Calculated properties

r2SCAN meta-GGA run on Nb6VW (Amm2) finished: net magnetization = 0.00 μB/atom